Crystal; Space group; Method; Result
Ga3Co4Ti; R-3m; Meep, on r2SCAN; "ER of the wire-grid polarizer (WGP) at 365 nm 34.8 dB; wire-grid transmittance T at λ = 365 nm 65 %"
La3P2S; Immm; r2SCAN+rVV10; "density 5.27 g/cm³; decomposition energy (negative if stable) -7 meV per atom; atomization energy per atom 5.90 eV per atom; DOS at the Fermi level 0.28 per eV per atom"